[LDA] Ir1 Nb6 Sn1 (No. 200): transverse speed of sound in a polycrystal = 2.851 km/s, elastic Debye temperature = 369.6 K
[HSE12] Al1 Ga1 O8 V2 (No. 8): transverse speed of sound in a polycrystal = 4.235 km/s, elastic Debye temperature = 635.3 K
[PET-MAD-S 1.6 (machine-learned potential)] Ga1 In4 Sc6 Sn1 (No. 139): transverse speed of sound in a polycrystal = 2.501 km/s, elastic Debye temperature = 296.7 K
[PET-MAD-S 1.6 (machine-learned potential)] Ga4 S1 Sn2 Te1 (No. 82): transverse speed of sound in a polycrystal = 2.091 km/s, elastic Debye temperature = 229.3 K
[PET-OMat-S (machine-learned potential)] Al4 Hf3 Zr5 (No. 8): transverse speed of sound in a polycrystal = 2.475 km/s, elastic Debye temperature = 298.5 K
[PBEsol] Ba3Sr2N2S2 (Cm): transverse speed of sound in a polycrystal = 1.889 km/s, elastic Debye temperature = 209.6 K
[PBEsol] Pb2 S1 Te3 Zn2 (No. 6): transverse speed of sound in a polycrystal = 1.629 km/s, elastic Debye temperature = 176.3 K
[PBEsol] Al5 Sb3 Se3 (No. 25): transverse speed of sound in a polycrystal = 2.159 km/s, elastic Debye temperature = 235.7 K
[PBEsol] CoCu8 (I4/mmm): transverse speed of sound in a polycrystal = 2.600 km/s, elastic Debye temperature = 388.2 K
[PBEsol] Br2 Hg1 I2 Li2 (No. 1): transverse speed of sound in a polycrystal = 1.025 km/s, elastic Debye temperature = 107.8 K
[r²SCAN] Au2 Cu1 Ge1 La4 (No. 25): transverse speed of sound in a polycrystal = 1.242 km/s, elastic Debye temperature = 139.3 K
[PBEsol] Ga4Al3N7 (R3m): transverse speed of sound in a polycrystal = 4.733 km/s, elastic Debye temperature = 704.3 K
[PBEsol] Ga2Al2P3Sb (Amm2): transverse speed of sound in a polycrystal = 3.323 km/s, elastic Debye temperature = 390.9 K
[PBEsol] Al2 Co4 Nb1 Ni2 Ti3 (No. 8): transverse speed of sound in a polycrystal = 2.934 km/s, elastic Debye temperature = 421.3 K
[PET-MAD-S 1.6 (machine-learned potential)] Cs2 S3 Se1 Sn2 Sr1 (No. 8): transverse speed of sound in a polycrystal = 1.567 km/s, elastic Debye temperature = 161.6 K
[PET-OMat-S (machine-learned potential)] Ba3 Cd1 Sb4 Zn1 (No. 8): transverse speed of sound in a polycrystal = 1.739 km/s, elastic Debye temperature = 175.5 K